Formula & Space group & Case & Theory & Remark & Result \\
\hline
AlAs7Ga4In2 & R3m, no. 160 & neutral Al on the Ga site (site 1 of 4), 56-site supercell, all Δμ = 0 relative to the elemental phases & MACE-MPA-0 (machine-learned potential) & - & formation enthalpy -0.27 eV \\
stannite Cu2GeS4Zn & I-42m, no. 121 & Sc substituting for Cu, 1-in-8 replacement & PET-OMat-S (machine-learned potential) & - & substitutional energy -1.30 eV \\
LiNaSe2Zn & C2/m, no. 12 & - & SevenNet-0 (machine-learned potential) & without LO-TO splitting & maximum zone-center phonon frequency (no LO-TO splitting) 327 cm^-1 \\
N7Sc4Y3 & Immm, no. 71 & - & DFT (r2SCAN) & - & lattice parameter along the a axis 3.307 angstrom; b lattice parameter 4.693 angstrom; unit-cell edge length c 23.19 angstrom \\